Simulation summary

SrSc2NbO6 (space group R32, #155), 1.5 GPa; PBEsol; lattice parameter a: 5.614 Å; lattice parameter c: 13.58 Å; ρ: 4.924 g/cm^3; mean nearest-neighbour distance: 1.999 Å; minimum first-shell coordination distance d_min of Sc: 1.983 Å; d_max from Sc to its first coordination shell: 2.209 Å
HfTaNbN3 (space group Imm2, #44); PBEsol; lattice parameter a: 3.108 Å; lattice parameter b: 4.394 Å; lattice parameter c: 9.496 Å; ρ: 12.66 g/cm^3; mean nearest-neighbour distance: 2.182 Å